At the r2SCAN+rVV10 level, CsZnInI4 [P21/m, #11] shows an electron occupation of the 5p subshell per cesium atom of 6.0, a centroid of the occupied Cs 5p PDOS (E_VBM = 0) of -8.13 eV, an electron occupation of the 3d subshell per zinc atom of 10, a centroid of the occupied Zn 3d PDOS (E_VBM = 0) of -6.69 eV, an electron occupation of the 5s subshell per indium atom of 2.0 and a centroid of the occupied In 5s PDOS (E_VBM = 0) of -2.71 eV.